DFT results

* InGaZnO4 quenched into the amorphous state at 270 K ps⁻¹, Zn atom (bonded to 4 O; 2.55 Å from the defect) at interstitial H (charge +1; as a hydroxyl; nearest metals Zn at 2.6 Å, Ga at 2.7 Å, In at 2.7 Å, Zn at 2.7 Å and Zn at 2.8 Å): HSE06 on r²SCAN geometries (remark: such values missed their lab check; a learned potential made the glass) ⁶⁷Zn NQCC (C_Q) -37.1 MHz